BeCrP2O7 in P21; r²SCAN+U; calculated minimum vertical gap between the valence and conduction bands 2.93 eV
Rb2ZnAlAs2Br in Cmme; Boltzmann equation in r²SCAN; r2SCAN BTE coherent share of κ_lat at room temperature 11.72 %; ratio of maximum to minimum directional lattice thermal conductivity at room temperature from the Boltzmann transport equation with the r2SCAN functional 3.15; smallest principal value of the lattice thermal conductivity tensor at room temperature from the Boltzmann transport equation with r²SCAN 0.50 W m⁻¹ K⁻¹; mean relative phonon linewidth at room temperature (r2SCAN) 2.8 %; r2SCAN BTE lattice thermal conductivity at room temperature, averaged over x, y and z 1.15 W m⁻¹ K⁻¹